Simulation summary

Q: What does CCSD(T)//ωB97X-D3(BJ) give for the gas-phase dissociation Se(NH2)(NHtBu) → Se(NHtBu) + NH2 (remark: not checked against measurements)?
A: The bond dissociation energy at 0 K is 2.24 eV.

Task: estimate the LAK on r2SCAN geometries result for an O atom (bonded to 3 Zn; to 1 In and 3 Zn without the defect; 2.66 Å from the defect) at an O vacancy holding two H (charge 0; as two H on metals; the missing O was bonded to 3 In and 1 Zn; nearest metals In at 2.0 Å, Zn at 2.3 Å, In at 2.5 Å, In at 2.5 Å and Zn at 2.6 Å) in non-crystalline In–Ga–Zn oxide with [In]:[Ga]:[Zn] = 2:1:3 (remark: such values missed their lab check; a learned potential made the glass).
Answer: quadrupole coupling C_Q of ¹⁷O 3.77 MHz

Task: estimate the LAK on r2SCAN geometries result for heavily S-doped 4H-SiC (P6_3mc) with 6.25% substitution on the Si sublattice (3.0×10²¹ cm⁻³) (neutral impurity under periodic boundary conditions, cubic-like (k) site surrounded by 4 C, site-symmetry group m (Cs), cell held at the undoped r2SCAN lattice, without spin-orbit coupling) (remark: not checked against measurements).
Answer: shift of the valence band edge on doping (aligned at the host's cores) 0.036 eV, spectral weight kept by the valence band edge 84 %, share of the valence band edge on S 4.8 %, shift of the conduction band edge on doping (aligned at the host's cores) -0.067 eV, spectral weight kept by the conduction band edge 87 % and share of the conduction band edge on S 11 %

Task: estimate the r2SCAN with a full core hole result for an O atom (neighbours Ga at 1.91 Å (which has 5 O), Ga at 1.97 Å (6 O), Ga at 2.02 Å (5 O), Zn at 2.17 Å (5 O)) in amorphous In-Ga-Zn oxide (In:Ga:Zn = 1:4:1) (defect-free, quenched sample 7, 1 eV broadening, energy scale calibrated to ZnO's measured peak) (remark: not checked against measurements; a learned potential made the glass).
Answer: peak cross-section of the O K-edge absorption (1st of 2 peaks) 0.87 Mb and peak cross-section of the O K-edge absorption (2nd of 2 peaks) 1.30 Mb

Q: What does HSE06 on r2SCAN geometries give for an O atom (bonded to 3 Ga at 1.83 to 2.06 Å) in amorphous Ga-Zn oxide (Ga:Zn = 5:1) (defect-free, quenched sample 7) (remark: such values missed their lab check; a learned potential made the glass)?
A: The quadrupole coupling C_Q of ¹⁷O is 5.09 MHz.

Q: What does G0W0@ωB97X-D3(BJ)//ωB97X-D3(BJ) give for gaseous HSCH2CH2SH (name: 1,2-ethanedithiol)?
A: The binding energy of occupied level 1 (counted from the highest, with levels of like energy grouped) is 9.4 eV, the binding energy of occupied level 2 (counted from the highest, with levels of like energy grouped) is 9.7 eV, the binding energy of occupied level 3 (counted from the highest, with levels of like energy grouped) is 12.0 eV, the binding energy of occupied level 4 (counted from the highest, with levels of like energy grouped) is 13.1 eV, the binding energy of occupied level 5 (counted from the highest, with levels of like energy grouped) is 14.2 eV and the binding energy of occupied level 6 (counted from the highest, with levels of like energy grouped) is 14.7 eV.

Task: estimate the harmonic transition-state theory on rev-vdW-DF2 result for the reaction Ru(C2H5)Cp(CO)2* + O* → Ru(cyclo[CCHCHCHCH])(C2H5)(CO)2* + OH* on Ru(10-11) (remark: this method missed its lab check on barriers).
Answer: log10 of the forward rate constant in s⁻¹ (200 °C, per site at unit coverages) 4.7, log10 of the forward rate constant in s⁻¹ (300 °C, per site at unit coverages) 6.3 and log10 of the forward rate constant in s⁻¹ (400 °C, per site at unit coverages) 7.4

Q: What does PBEsol ΔSCF on r2SCAN+rVV10 geometries give for a C atom (in C10H31N5Ta, which has no bond to the surface; bonded to 3 H and N; one of 10 alike) of reacted Ta(NMe2)5 (turned into C10H31N5Ta (with H from the slab, with no bond to the surface)) on β-Si₃N₄(0001) (6.0 OH/nm², 6.0 NH/nm²) (at a coverage of 0.67/nm²) (remark: not checked against measurements; the surface is metastable, as it has a lower form; other products may be lower)?
A: The core-level C 1s binding-energy shift (relative to C bonded to 3 H and N in gaseous Ta(NMe2)5) is 1.17 eV.

Task: estimate the DD-PBE0 on HSE06 geometries result for the N-N pair (N_O–N_O) in tetragonal rutile stannic oxide (charge +2, spin 1, about C1 symmetry, nucleus: Sn with 5 O at 2.00 to 2.06 Å and 1 N at 2.26 Å, 3.17 Å from the atom with the most spin).
Answer: net spin on the atom (in its Voronoi cell) 0.028 electrons

Q: What does DFT-r2SCAN give for an O vacancy near the interface of SiO₂ on the polar faces of Al₀.₂₅Ga₀.₇₅N (at 1.8 Å from interface 2 into amorphous SiO₂ (Al₀.₂₅Ga₀.₇₅N (0001̄), N face, against SiO₂), site bonded to 1 Ga plus 1 Si) (remark: one site in one model; the defect moves or rebonds away from this site; not converged with the cell's size; the same calculation in HSE06 missed its lab check)?
A: The transition level above valence band of Al0.25Ga0.75N (+2/0) is 1.60 eV.

Q: What does r2SCAN+rVV10//rev-vdW-DF2 give for the reaction SiH2I2* → SiH2I* + I* on Si-terminated MnP-type RhSi(011) (axes b < a < c) precovered with 4.4 CH2CHCH2 per nm² (lateral cell area: 1.58 nm²) (remark: not checked against measurements; the layer rearranges into a higher form than its reference, and a lower one may exist)?
A: The reaction energy (each species adsorbed separately) is -0.58 eV.

Q: What does r2SCAN molecular dynamics give for the boron recoil atom in boron nitride [F4̄3m] (PKA bonded to 4 N, 184-atom supercell, T = 0 K, recoil about 3° off [1̄1̄1̄] and 68° from the direction to a bonded neighbor, impact parameter 0.2 Å with the N atom 4.7 Å ahead, single trajectory at a PKA energy of 61.6 eV)?
A: The number of vacant B sites left is 1, the number of vacant N sites left is 0.00, the number of atoms left out of place (interstitial, shifted or on another element's site) is 1, the number of atoms that took a like atom's site is 0.00 and the final distance of the struck atom from its site is 0.0 Å.

Q: What does r2SCAN with HSE06 band edges give for interstitial Fe in InAl3P4 [P-43m] (an ordered alloy) (remark: a lower state may be missing; a charge may not be stable)?
A: The highest stable charge is 3 e.

Task: estimate the HSE06-D3(BJ)//r2SCAN+rVV10 result for the reaction Y-O-H* + ZnEt2 → Y-O-ZnEt* + C2H6 (next cycle's ligand exchange; following O-H* + YCp3 → O-Y(C5H5)2* + CpH and then O-Y(C5H5)2* + H2O → O-Y(C5H5)(OH)* + CpH and then O-Y(C5H5)(OH)* + H2O → O-Y(OH)2* + CpH; the grafted Y is bonded to three O and one OH of the surface) on α-cristobalite SiO2(101) with 4.9 single silanols per nm² (1.63 nm² cell) (remark: not checked against measurements; a surface group had already gained or lost an atom, unlike in the equation; the reference surface relaxed to a lower form; the starting fragment isn't quite the equation's).
Answer: adsorption energy before reaction (negative if bound) -1.00 eV, reaction energy (from the separated reactants to the separated products) -1.06 eV, reaction energy (from the separated reactants to the adsorbed products, before desorption) -1.35 eV and desorption energy of the gaseous product 0.29 eV

Task: estimate the r2SCAN+rVV10 result for the band of the N-H stretch of hydrogen-bonded NH bonded to C and Si (one mode per cell) at the reacting site before the step O-H* + O-SiH2(NHtBu)* → (O)2SiH2* + tBuNH2 (earlier: SiH2(NHtBu)2 binds at O-H and loses NHtBu as tBuNH2) on a-InGaZnO₄ surface at a coverage of 6.9 OH/nm² (A_cell = 1.2 nm²) (remark: such values missed their lab check in r2SCAN+rVV10; one small patch, and a learned potential made the glass; rough for a hydrogen-bonded group).
Answer: anharmonic wavenumber (Morse estimate) 3138 cm-1

Q: What does HSE06-D3(BJ) on r2SCAN+rVV10 geometries give for a single He atom on free-standing monolayer 1H-MoS₂ with O substituting one S in the top layer (remark: r2SCAN+rVV10 missed its lab check on the few such cases measured)?
A: The adsorption energy (in its physisorption well on the upper side, negative if bound) is -0.031 eV.

Task: estimate the PBEsol on r2SCAN geometries result for Zn substituted at the Pd position in non-crystalline Pd₈₀Si₂₀ (site average) (remark: the same calculation in r2SCAN missed its lab check; a learned potential made the glass; some hops end in hardly any well; only 2 sites gave a value; sites were chosen for an easy hop of the host's atom).
Answer: activation energy of the vacancy hop relative to Pd's own (barrier difference less binding) -0.03 eV

Task: estimate the HSE06+D3(BJ)//r2SCAN+rVV10 result for a 4-atom Bi cluster on hydroxylated monoclinic HfO2(-111), with 2.3 terminal OH and 2.3 bridging OH per nm² (lowest form found, unreacted with the surface) (remark: the same calculation in r2SCAN+rVV10 missed its lab check).
Answer: binding energy per atom against isolated adatoms (positive if bound) 1.51 eV, binding energy per atom against free atoms (positive if bound) 2.40 eV and energy to split into adsorbed clusters of 2 and 2 atoms 2.00 eV

Q: What does r2SCAN+rVV10 give for the etch step (*Si)(*SiH)Si(OH)2 + H2O(g) → (*Si)Si(OH)3 + *SiH2 (H2O breaking the Si-Si chain bond; once the site has reacted with 1 H2O) on Si(110) with a single hydrogen atom chemisorbed on each first-layer silicon atom (1.25 nm² slab model) (remark: its k-points omit Γ, so the gap may be too wide)?
A: The highest occupied level of the slab (before the step, relative to vacuum) is -5.18 eV and the lowest unoccupied level of the slab (before the step, relative to vacuum) is -3.14 eV.

Q: What does LAK on r2SCAN geometries give for an In atom (bonded to 5 O; to 6 O without the defect; 2.56 Å from the defect) at an O vacancy (charge 0; the missing O was bonded to 2 In and 2 Zn; nearest metals Zn at 1.5 Å, Zn at 1.6 Å, In at 2.3 Å, In at 2.6 Å and Zn at 2.9 Å) in amorphous In-Zn-O with In:Zn = 1:2 (remark: such values missed their lab check, which had only other elements; a learned potential made the glass; the sign means little, as η is near 1)?
A: The quadrupole coupling C_Q of ¹¹⁵In is 158 MHz.

Task: estimate the DFT (LDA) result for scandium-doped Hf₀.₅Zr₀.₅O₂ in the polar Pca2_1 phase, Sc on 12.5% of cation sites with compensating V_O on 3.12% of O sites ((111)-oriented film at 0% epitaxial strain, biaxial, one Hf₁₄Zr₁₄Sc₄O₆₂ special quasirandom structure, uniform switching through the Pbcm phase, oxygen ions passing through the cation planes) (remark: the same calculation in r2SCAN+rVV10 missed its lab check; real films switch at far lower fields).
Answer: intrinsic coercive field from the path's steepest slope (forward) 20.1 MV/cm and intrinsic coercive field from the path's steepest slope (backward) 18.1 MV/cm

Task: estimate the transition-state theory on PBEsol with r2SCAN+rVV10's prefactor result for a single Al adatom at a B step (with a triangular microfacet) of Re(0001) (remark: the same calculation in r2SCAN+rVV10 missed its lab check on barriers; the prefactor is assumed, and may be tenfold off).
Answer: rate per path of descending the step by exchange (25 °C) 0.00014 s⁻¹, rate per path of descending the step by exchange (100 °C) 0.28 s⁻¹, rate per path of descending the step by exchange (250 °C) 1600 s⁻¹ and rate per path of descending the step by exchange (400 °C) 200000 s⁻¹

Task: estimate the ωB97M-V//PBE0-D3(BJ) result for the gas-phase reaction FeCp2 + HF → FeCpF + CpH (remark: not checked against measurements; unsure, as CCSD(T) disagrees).
Answer: Gibbs energy of reaction at 500 K and 1 bar 17 kJ/mol and Gibbs energy of reaction at 700 K and 1 bar -3 kJ/mol

Q: What does DD-PBE0 on HSE06 geometries give for vanadium (V, which isn't a vacancy) on Si's site in Si2N2O [Cmc21] (charge 0, spin 1/2, about C1 symmetry, nucleus: Si with 1 O at 1.62 Å and 3 N at 1.71 to 1.73 Å, 2.97 Å from the atom with the most spin)?
A: The net spin on the atom (in its Voronoi cell) is 0.003 electrons.